Calculated properties

NbN (niobium(III) nitride) (space group P$\bar{6}$m2, no. 187), solute Si atoms, rich limits set by the pure elements or spontaneous vacancies, ignoring other compounds by PBEsol on r2SCAN geometries (remark: not checked against measurements) → activation energy for interstitial diffusion at equilibrium under Nb-rich conditions, referenced to the most stable site 7.02 eV, activation energy for interstitial diffusion at equilibrium under N-rich conditions, referenced to the most stable site 8.81 eV
gaseous AlMe(nPr), name: methyl(propyl)aluminium by binary-encounter-Bethe (BEB) theory on Hartree-Fock orbitals with an ωB97M-V threshold (remark: not checked against measurements) → electron-impact ionisation rate coefficient for Maxwellian electrons at kT = 2 eV 1.1e-15 m³/s, electron-impact ionisation rate coefficient for Maxwellian electrons at kT = 3 eV 5.4e-15 m³/s, electron-impact ionisation rate coefficient for Maxwellian electrons at kT = 5 eV 2.6e-14 m³/s, electron-impact ionisation rate coefficient for Maxwellian electrons at kT = 10 eV 1.2e-13 m³/s